DFT results

hexagonal niobium disilicide (NbSi2) (P6222, #180), rhodium hopping between interstitial positions by PBEsol on r2SCAN geometries (remark: not checked against measurements) -> migration barrier (along [100]) 1.71 eV, migration barrier (in all three dimensions) 2.11 eV, solution energy at the highest saddle (against bulk Rh) 3.74 eV
trigonal tungsten hemicarbide (W2C) (P-31m, #162), gallium hopping between interstitial positions by RPBE on r2SCAN geometries (remark: not checked against measurements) -> migration barrier (within the (001) plane) 1.19 eV, migration barrier (in all three dimensions) 2.32 eV, solution energy at the highest saddle (against bulk Ga) 5.99 eV